Crystal & Case & Theory & Remark & Solution energy E$_{sol}$ referenced to rutile-phase TiO$_2$ and monoclinic HfO$_2$ [eV per Ti] \\
\hline
isolated slab with 6 metal-atom layers built from bulk P21/c HfO$_2$ in the (-111) orientation & bare, doped with 1 Ti for Hf per 44 Å² cell, dopants in the outermost cation layer & one-shot HSE06 on r2SCAN+rVV10 orbitals and geometries & not checked against measurements & 0.099 \\